Q: What does DFT-PBEsol give for SnGeSb4S8 (Cm)?
A: The formation energy is -0.24 eV per atom.